Computed values

When AlGa₆Sb₇ [R3] is calculated with DFT-PBE, the volume is 30.0 Å3/atom.